Simulation summary

| formula | method | remark | surface exchange rate per path for the adatom at 25 °C [s⁻¹] | surface exchange rate per path for the adatom at 100 °C [s⁻¹] |
|---|---|---|---|---|
| Ta/Pd(100) (single adatom) | transition-state theory on RPBE with PBEsol's prefactor | the same calculation in r2SCAN+rVV10 missed its lab check on barriers; the adatom is metastable, as it's lower once it enters or rearranges the surface; the program warned about an electronic state; the slab's magnetism may be an artefact; the prefactor is assumed, and may be tenfold off | 4.7e+10 | 1.1e+11 |